Crystal; Space group; Method; on-site magnetic moment m_Np [μB]
Na2PbNpF8; Pmmm; r2SCAN+U; 2.61